Task: estimate the PET-OMat-S (machine-learned potential) result for Te substituting for Bi in Al5Sb4Bi in I-4m2 (1 in 5).
Answer: ΔE_sub -0.63 eV

Q: What does vdW-DF-cx give for Sb_Ta (site 1 of 2) in TaSiC₂ in P3m1, No. 156 (1 of 8 replaced) (remark: doubtful: it includes the strain energy of another functional's geometry)?
A: The ΔE_sub is 4.02 eV.

Q: What does SevenNet-l3i5 (machine-learned potential) give for Ga_Si in 2H-silicon carbide (1 of 18 replaced)?
A: The ΔE_sub is 1.50 eV.

Q: What does DFT (LDA) give for Zn_Al (next to 9 Al and 5 Ru) in Ru₂Al₃ in I4/mmm, No. 139 (1 of 15 replaced) (remark: doubtful: it includes the strain energy of another functional's geometry)?
A: The ΔE_sub is 1.16 eV.

Q: What does PW91 give for Ni_Co in Nb₂MnCoSb₂ in R3m, No. 160 (1 of 4 replaced) (remark: doubtful: it includes the strain energy of another functional's geometry)?
A: The ΔE_sub is 0.77 eV.

Task: estimate the MACE-MPA-0 (machine-learned potential) result for Ta_Nb in KSrNbPO₆ in F4̄3m, No. 216 (1 of 4 replaced).
Answer: ΔE_sub -0.77 eV

Task: estimate the WC result for Cl substituting for C in rock-salt TaC in Fm-3m (1 in 16) (remark: doubtful: it includes the strain energy of another functional's geometry).
Answer: ΔE_sub 2.79 eV

Q: What does PBE+rVV10L give for P_Te in zincblende cadmium telluride (1 of 16 replaced) (remark: doubtful: it includes the strain energy of another functional's geometry)?
A: The ΔE_sub is 1.40 eV.

Q: What does DFT-r2SCAN give for O_N (next to 1 Al and 3 Sc) in ScAlN₂ in P3m1, No. 156 (1 of 18 replaced) (remark: doubtful: it includes the strain energy of another functional's geometry)?
A: The ΔE_sub is -1.62 eV.

Q: What does DFT (LDA) give for Ge_P in Ga₃PAs₂ in P3m1, No. 156 (+0.5% biaxial strain in the (0001) plane (cubic {111}), 1 in 4 substituted) (remark: doubtful: it includes the strain energy of another functional's geometry)?
A: The ΔE_sub is 1.23 eV.

Task: estimate the AM05 result for La_Zr in tetragonal zirconium dioxide (1 of 8 replaced).
Answer: ΔE_sub 2.77 eV

Q: What does PET-MAD-S 1.6 (machine-learned potential) give for In substituting for Sn in SnSiGe2 in P-4m2 (1 in 8)?
A: The ΔE_sub is 0.02 eV.

Task: estimate the PET-OMat-S (machine-learned potential) result for Al substituting for Si (site 5 of 9) in Ge7Si9 in Pm (1 in 18).
Answer: ΔE_sub 0.43 eV

Task: estimate the SevenNet-0 (machine-learned potential) result for N_O in ilmenite-type LN (1 of 24 replaced).
Answer: ΔE_sub 4.81 eV

Q: What does DFT-PBE give for Al substituting for Sn in a sheet of SnBiSbTe4 (1 in 4)?
A: The ΔE_sub is 0.45 eV.

Task: estimate the SevenNet-l3i5 (machine-learned potential) result for Ta_W (next to 4 Mo and 4 W) in W₃Mo₄ in R3m, No. 160 (1 of 12 replaced).
Answer: ΔE_sub -0.52 eV

Task: estimate the optB88-vdW result for Bi_Ge (next to 3 Ge and 1 Si) in Ge₂Si₃ in C2/m, No. 12 (1 of 12 replaced) (remark: doubtful: it includes the strain energy of another functional's geometry).
Answer: ΔE_sub 1.66 eV

Q: What does PBE+D3(BJ) give for Zn_Sb (site 1 of 3) in BiSb₃Se₃Te₃ in Cm, No. 8 (1 of 9 replaced)?
A: The ΔE_sub is 0.30 eV.

Task: estimate the DFT-PBEsol result for Cu_Mg in Cs₂Mg₂Br₃I₃ in P6̄m2, No. 187 (1 of 6 replaced).
Answer: ΔE_sub 3.51 eV

Task: estimate the DFT (LDA) result for Al_Sn (site 2 of 2) in Sn₃GeO₈ in Cmmm, No. 65 (1 of 6 replaced) (remark: doubtful: it includes the strain energy of another functional's geometry).
Answer: ΔE_sub -1.85 eV

Task: estimate the DFT-r2SCAN result for Sn_Al in aluminum in Fm3̄m, No. 225 (1 of 27 replaced) (remark: doubtful).
Answer: ΔE_sub 1.25 eV

Q: What does PET-OMAD-S (machine-learned potential) give for Hf_Ti in α-titanium in P6₃/mmc, No. 194 (+1.6% biaxial strain in the (0001) plane, 1/36 doping)?
A: The ΔE_sub is 0.10 eV.

Q: What does BLYP give for Ti_Zr in ZrV₂ in I4₁/amd, No. 141 (-1.2% biaxial strain in the (001) plane, 1/8 doping) (remark: doubtful: it includes the strain energy of another functional's geometry)?
A: The ΔE_sub is 0.02 eV.

Task: estimate the DFT-PBE result for Hg_Ga (next to 2 As and 2 Sb) in GaAlAsSb in Cm, No. 8 (1 of 8 replaced).
Answer: ΔE_sub 0.93 eV